Within r²SCAN+rVV10, monoclinic Bi2HfO4S in P21/c is found to have a m*_DOS,e of 0.37 m₀, a hole density-of-states effective mass of 4.70 m₀, a minimum interband spacing to the next-higher band over near-edge electron states of 0.18 eV, a lightest principal electron mass of 0.20 m₀, an energy separation between the CBM and the opposite-spin conduction band edge of 0.00 eV and an energy separation to the next conduction band at the CBM of 0.24 eV.

monoclinic BiAsO3 in P21/c was studied in a calculation of effective masses (r²SCAN on HSE06's structure, without spin-orbit coupling), where its m*_DOS,e equals 1.25 m₀, its hole density-of-states effective mass equals 2.51 m₀, its avg. mh* equals 2.13 m₀, its minimum interband spacing to the next-higher band over near-edge electron states equals 0.00 eV, its lightest principal electron mass equals 0.64 m₀ and its electron effective mass in the heaviest direction equals 1.13 m₀.

tetragonal MnAlSi in P4/mmm was studied in r²SCAN+rVV10, without spin-orbit coupling, at 300 K, where its m*_DOS,e equals 3.60 m₀ and its hole density-of-states effective mass equals 3.06 m₀.

monoclinic Hf3OS5 in P21/m was studied in r²SCAN+rVV10, without spin-orbit coupling, at 300 K, where its m*_DOS,e equals 1.88 m₀ and its hole density-of-states effective mass equals 2.11 m₀.

PbCd2TiO6 in R3 was studied in r2SCAN meta-GGA, where its m*_DOS,e equals 0.35 m₀, its hole density-of-states effective mass equals 4.27 m₀, its minimum interband spacing to the next-higher band over near-edge electron states equals 2.04 eV, its lightest principal electron mass equals 0.27 m₀, its electron effective mass in the heaviest direction equals 0.65 m₀ and its energy separation between the CBM and the opposite-spin conduction band edge equals 0.00 eV.

orthorhombic hafnium carbodiimide in Pbcn was studied in r2SCAN meta-GGA, where its m*_DOS,e equals 1.22 m₀, its hole density-of-states effective mass equals 1.71 m₀, its minimum interband spacing to the next-higher band over near-edge electron states equals 0.14 eV, its lightest principal electron mass equals 0.60 m₀, its electron effective mass in the heaviest direction equals 2.45 m₀ and its energy separation between the CBM and the opposite-spin conduction band edge equals 0.00 eV.

tetragonal Zn3Se2Cl2 in P-4m2 was studied in a calculation of effective masses (r²SCAN on HSE06's structure, without spin-orbit coupling), where its m*_DOS,e equals 0.29 m₀, its hole density-of-states effective mass equals 4.72 m₀, its avg. mh* equals 0.88 m₀, its minimum interband spacing to the next-higher band over near-edge electron states equals 1.43 eV, its lightest principal electron mass equals 0.24 m₀ and its electron effective mass in the heaviest direction equals 0.46 m₀.

MgZn4O5 in I-4 was studied in r2SCAN meta-GGA, where its m*_DOS,e equals 0.24 m₀, its hole density-of-states effective mass equals 4.30 m₀, its lightest principal electron mass equals 0.25 m₀, its electron effective mass in the heaviest direction equals 0.25 m₀, its energy separation between the CBM and the opposite-spin conduction band edge equals 0.00 eV and its smallest separation ΔE_min to the next band for near-edge hole states equals 0.00 eV.

rhombohedral thallic fluoride in R-3c was studied in r2SCAN meta-GGA, where its m*_DOS,e equals 0.48 m₀, its hole density-of-states effective mass equals 9.87 m₀, its minimum interband spacing to the next-higher band over near-edge electron states equals 4.41 eV, its lightest principal electron mass equals 0.44 m₀, its electron effective mass in the heaviest direction equals 0.51 m₀ and its energy separation between the CBM and the opposite-spin conduction band edge equals 0.00 eV.

Within r²SCAN+rVV10, without spin-orbit coupling, at 300 K, rhombohedral AlSi4C4N in R3m is found to have a m*_DOS,e of 1.21 m₀ and a hole density-of-states effective mass of 2.10 m₀.

Within r2SCAN meta-GGA, RaAg2GeS4 in I222 is found to have a m*_DOS,e of 0.29 m₀, a hole density-of-states effective mass of 0.51 m₀, a minimum interband spacing to the next-higher band over near-edge electron states of 1.74 eV, a lightest principal electron mass of 0.22 m₀, an electron effective mass in the heaviest direction of 0.41 m₀ and an energy separation between the CBM and the opposite-spin conduction band edge of 0.00 eV.